Simulation summary

amorphous SiO2 surface with 4.1 fluorine atoms per square nanometer, etch step (*O)3SiF + HF(g) + HF(g) → (*O)2SiF2 + *OH + HF(g) (HF breaking the Si-O back bond, with a second HF as the proton's relay), at the Si that starts bonded to F at 1.56, O at 1.61, O at 1.62 and O at 1.64 Å, whose 1.64 Å bond breaks, 1.45 nm² cell / HSE06-D3(BJ)//r2SCAN+rVV10 with a CCSD(T) cluster correction (remark: not checked against measurements; one patch of a glass that a learned potential made; one site of one small amorphous model; the surface is metastable, as it has a lower form) / energy of co-adsorption of both molecules prior to reaction (exothermic negative) -0.58 eV / reaction energy from separated reactants to separated products -1.18 eV / ΔE (separated reactants → adsorbed products) -1.49 eV / energy required to desorb the volatile reaction product 0.31 eV
NH2/NH-terminated a-Si3N4 (4.3 NH2 nm⁻², 4.3 NH nm⁻²), etch step (*N)2(*NH)Si(NH2) + HF(g) + H2O(g) → (*N)2(*NH)SiF + H2O(g) + NH3(g) (HF replacing NH2, with H2O as the proton's relay), at the Si that starts bonded to N at 1.71, N at 1.71, N at 1.81 and N at 1.85 Å, whose 1.71 Å bond breaks, 1.16 nm² cell / RPBE//r2SCAN+rVV10 (remark: not checked against measurements; one patch of a glass that a learned potential made; one site of one small amorphous model; the surface is metastable, as it has a lower form) / energy of co-adsorption of both molecules prior to reaction (exothermic negative) -1.02 eV